Simulation summary

Within DD-RSH-CAM with spin-orbit coupling, SnP2Se6 (C2, #5) is found to have a theoretical bandgap of 1.46 eV.